MgCdZn2O4 (I-42m, No. 121)
functional: r2SCAN
ratio of bulk modulus to shear modulus: 3.75
longitudinal speed of sound: 5.74 km s⁻¹
transverse sound velocity: 2.55 km s⁻¹
mean sound velocity vm: 2.87 km s⁻¹
ΘD: 366 K
minimum lattice thermal conductivity κ_min: 1.1 W/(m K)

Ta3GeC (Cmcm, No. 63)
functional: r2SCAN
bulk modulus: 243 GPa

KZnInBr4 (P21/m, No. 11)
functional: r2SCAN+rVV10
K-site Vzz: -1.11 ×10²¹ V/m²
(Vxx − Vyy)/Vzz at the K site: 0.47
K quadrupolar coupling magnitude: 1.62 MHz
highest K NQR frequency: 0.841 MHz
Zn-site Vzz: 1.10 ×10²¹ V/m²
(Vxx − Vyy)/Vzz at the Zn site: 0.79

Ca2PdSi (P21/m, No. 11)
functional: r2SCAN
DOS at EF: 0.28 per eV per atom